DFT results

Crystal & Symmetry & System & Theory & Remark & Result \\
\hline
ScAlN2 & P-6m2 & - & DFT (LDA) & without LO-TO splitting & highest phonon wavenumber at q = 0 (without LO–TO splitting) 685 1/cm \\
ordered In$_{0.75}$Al$_{0.25}$P & Cm, No. 8 & - & DFT-PBE & - & V/N 24.8 Å^3/atom \\
AlB2-type YB2 & P6/mmm & -1.5% uniaxial strain along [1-100] & optB88-vdW & - & density of electronic states g(E) within roughly 0.2 eV on either side of the Fermi level 0.321 states/eV per atom; mean carrier speed at the Fermi energy 6.032 10⁵ m/s \\
SnSi$_{5}$Ge$_{6}$ & C2, No. 5 & +1% biaxial strain parallel to (010) & GFN1-xTB (tight binding) & without LO-TO splitting & highest phonon wavenumber at q = 0 (without LO–TO splitting) 337 1/cm \\